GaBAs2 (R3m) ((0001)-plane biaxial strain: +0.8%) was studied in DFT-PBEsol, where its bulk modulus B0 equals 88 GPa.